At the DFT-LDA level, LaGe₂ (P6/mmm) shows a near-Fermi-level density of states (DOS, window half-width ≈ 0.2 eV) of 0.617 states/eV per atom and an avg. Fermi velocity v_F of 6.021 10⁵ m/s.
At the GGA-PBEsol level, a 2D sheet of PbSe (uniaxial strain ε_yy = -0.5%, y in-plane and ⊥ shortest lattice vector) shows a nearest-neighbor distance averaged over all atoms of 2.796 Å, a z_max − z_min of the atomic positions of 2.852 Å, a shortest Se nearest-neighbour distance of 2.796 Å, a longest Se–neighbour distance in the first coordination sphere of 3.056 Å and an in-plane transverse strain of 0.297 %.
At the r²SCAN level, TaNbCN (P4/mmm) (under biaxial strain of +2.4% in the (001) plane) shows a near-Fermi-level density of states (DOS, window half-width ≈ 0.2 eV) of 0.404 states/eV per atom, an avg. Fermi velocity v_F of 8.822 10⁵ m/s, an E_strained − E_unstrained of 29.07 meV atom⁻¹ and a mean in-plane normal stress in the tension-positive convention of 16.88 GPa.
At the DFT-LDA level, InGa₅Al₂Se₈ (P3m1) (under biaxial strain of -3% in the (0001) plane) shows a computed VBM–CBM gap of 1.19 eV.
At the GGA-PBEsol level, CaCd₂P₂ (P-3m1) (under biaxial strain of -1% in the (0001) plane) shows a conduction-band effective mass of 0.11 mₑ.
According to EAM (force field), Ag₂Cu₃ (R-3m) has a K_0 of 113 GPa.
At the GGA-PBE level, Au₂AgSn₂ (P3m1) (using the Pd₂AgSn₂ cell parameters) shows a near-Fermi-level density of states (DOS, window half-width ≈ 0.2 eV) of 0.391 states/eV per atom.
At the GGA-PBE level, Mn₂TiSnO₆ (R3) shows a net magnetic moment μ of 0.00 Bohr magnetons per atom.
At the r²SCAN level, La₃BiAl₂O₉ (P4/mmm) (remark: doubtful) shows a near-Fermi-level density of states (DOS, window half-width ≈ 0.4 eV) of 0.254 states/eV per atom.
According to r²SCAN, IrNiSi2 (P4mm) has a near-Fermi-level density of states (DOS, window half-width ≈ 0.2 eV) of 0.370 states/eV per atom and an avg. Fermi velocity v_F of 4.730 10⁵ m/s.
At the GGA-PBE level, BaSrHfTiO₆ (F-43m) shows a G_H of 97.52 GPa, a VRH Young's modulus of 243.6 GPa, a C11 of 302.1 GPa, a C12 of 91.70 GPa and a C44 of 92.71 GPa.
According to MACE-MPA-0 (machine-learned potential), BaSrPbZrO6 (F-43m) has a lowest Γ-point phonon frequency excluding acoustic modes (imaginary reported as negative) of -160.7 cm-1.